First-principles data

Compound  System  Method  Remark  Result
an extra Sb atom in hydrogenated amorphous silicon carbonitride (SiCN:H) with 39% H  charge +3, Fermi level at mid-gap, mean over cells' lowest sites  DD-PBE0 on r²SCAN geometries  not checked against measurements; the glass is a bond-switching model; the glass settled further in some cells  formation energy with μ_Sb set to the energy of an isolated Sb atom 4.33 eV
rock salt Zn0.67Mg0.33O with uncompensated vacancies on 2.08% of the O sites  cell and ions relaxed to zero stress, single Zn32Mg16O47 SQS cell  r²SCAN+rVV10  this method missed its lab check  energy relative to the wurtzite-type (B4) structure 30.1 meV per formula unit